Simulation summary

gas-phase reaction ReF6 + CH3OH → Re(CH3O)F5 + HF by CCSD(T)//ωB97X-D3(BJ) (remark: the same calculation in ωB97M-V missed its lab check on transition metals' reaction enthalpies; strong spin-orbit coupling is left out) -> ΔrH(298 K) -63.6 kJ/mol
clean Si(100)-p(2×2) with buckled dimers, one impact of a neutral 25 eV Kr atom, normal incidence, aimed 0.1 Å from the topmost Si atom, impact parameters 0.10 Å to top-layer Si and 1.82 Å to Si lying 1.4 Å below the top, slab temperature 0 K by RPBE on r2SCAN geometries (remark: not checked against measurements; not converged with the k-mesh; one trajectory, not a mean) -> reaction energy for initial slab + free projectile → relaxed slab + outgoing species at rest 3.79 eV
hydroxylated (010) face of beta-Ga2O3 bearing 5.8 terminal and 5.8 bridging OH groups per square nanometer, Ti atom (in C6H18N3Ti; bonded to 3 N, and to 3 O of the surface) of the adsorbed product of the step O-H* + Ti(NMe2)4 → O-Ti(NMe2)3* + HNMe2, surface coverage 0.73 nm⁻² by HSE06 ΔSCF on r2SCAN+rVV10 geometries (remark: its lab check passed, but had no case like this; its calibration, in a metal, may not carry over; the product may have lower forms; less sure for a transition metal in a compound) -> Ti 2p3/2 binding energy (referenced to the vacuum level of the adsorbate-free surface, calibrated to one measured line) 461.69 eV
the reaction ScI3* → ScI2* + I* on Al/Sc-terminated Al3Sc(111) precovered with 10.3 Sc per nm², 1.16 nm² cell by harmonic transition-state theory on rev-vdW-DF2 (remark: this method missed its lab check on clean surfaces' barriers; an adsorbed state may be short-lived; it may split as it lands; the saddle has no imaginary mode on a rigid slab; may be too fast, as any rise to the separated fragments isn't counted) -> 200 °C forward rate constant, log10(k/s⁻¹) 11.2, 300 °C forward rate constant, log10(k/s⁻¹) 11.5, 400 °C forward rate constant, log10(k/s⁻¹) 11.7